Computed values

## Ti₄In₂ON [P3̄m1]
DFT-r2SCAN results
11 component of the elastic stiffness tensor in Voigt notation: 256 GPa
12 component of the elastic stiffness tensor in Voigt notation: 79.8 GPa
13 component of the elastic stiffness tensor in Voigt notation: 114 GPa
33 component of the elastic stiffness tensor in Voigt notation: 244 GPa
44 component of the elastic stiffness tensor in Voigt notation: 86.9 GPa
14 component of the elastic stiffness tensor in Voigt notation: -11.7 GPa

## Ca₂IrAl₃ [P6₃/mmc]
DFT-r2SCAN results
3d-projected local density of states at the Fermi level per eV per calcium atom: 0.31
5d-projected local density of states at the Fermi level per eV per iridium atom: 0.47
3p-projected local density of states at the Fermi level per eV per aluminum atom: 0.45

## La₂Pd₄CuGe₃ [P4̄m2]
DFT-r2SCAN results
B_0: 118 GPa

## Fr₂RbRuF₆ [Fm3̄m]
DFT-r2SCAN results
d_NN(Ru–F): 2.01 Å
d_NN(Rb–F): 2.67 Å
d_NN(Fr–F): 3.33 Å

## ordered Mg₀.₂₅Hg₀.₂₅Cd₀.₅S [I4̄2m]
r2SCAN+rVV10 results
band gap pressure coefficient: 42.4 meV/GPa
calculated volume deformation potential of the band gap a_V: -2.63 eV
calculated hydrostatic deformation potential of the lowest direct gap (dE/d ln V): -2.63 eV
bulk modulus: 62.1 GPa

## Rb₂KUCl₆ [C2/m]
r2SCAN+U results
average QTAIM charge of Rb: 0.89 e
average QTAIM charge of K: 0.86 e
average QTAIM charge of U: 2.13 e
average QTAIM charge of Cl: -0.80 e

## Sc₃MnZn₂ [P4/mmm]
DFT-r2SCAN results
E_f: -0.28 eV atom⁻¹

## K₈Na₃Tl₁₃ [R3̄m]
DFT-r2SCAN results
⟨V_Bader⟩(K): 27.9 Å³
⟨V_Bader⟩(Na): 11.2 Å³
⟨V_Bader⟩(Tl): 44.6 Å³

## Fe₃Rh₁₃ [Amm2]
DFT-r2SCAN results
⟨V_Bader⟩(Fe): 10.1 Å³
⟨V_Bader⟩(Rh): 14.3 Å³

## Sc4CoPd2 [R-3m]
DFT-r2SCAN results
density of electronic states at ε_F: 0.49 per eV per atom

## YMnCoC₂ [I4̄m2]
DFT-r2SCAN results
bare Drude plasma energy: 2.80 eV
lowest bare plasma energy over all polarisations: 2.53 eV
energy of the lowest plasmon mode: 12.77 eV
total solar absorptance of an opaque surface: 47 %
T_vis of a 10 nm film: 29 %
width of the energy range where the principal components of Re ε differ in sign: 0.00 eV

## Rh4PtZn2Ga [P4/mmm]
DFT-r2SCAN results
Re(ε) at 633 nm: -6.2
dielectric loss factor ε″ at 633 nm wavelength: 27

## Ca₇Cd₃N₂ [Cmmm]
DFT-r2SCAN results
magnetic moment: 0.00 Bohr magnetons per atom

## Rh₃InSnS₂ [R3̄m]
DFT-r2SCAN results
Re(ε) at 633 nm: -1.7
dielectric loss factor ε″ at 633 nm wavelength: 20

## Ba₂La₂Ge₄O₁₃ [C2/c]
DFT-r2SCAN results
shear modulus G: 35.7 GPa
tensile modulus: 92.0 GPa
negative ratio of transverse to axial strain: 0.29
ρ_calc: 5.44 g/cm^3
bulk modulus: 71.4 GPa
A_U: 0.39

## Ti₃Nb₃Ge₄ [Amm2]
DFT-r2SCAN results
plasma energy: 2.83 eV
Fermi velocity v_F (rms): 3.63 ×10⁵ m/s
bulk resistivity × electron mean free path: 24.6 ×10⁻¹⁶ Ω m²
lowest plasma frequency ω_p: 2.65 eV
maximum Drude plasma frequency: 3.00 eV
electrical resistivity times electron mean free path (ρ·λ) for transport along the best axis: 20.9 ×10⁻¹⁶ Ω m²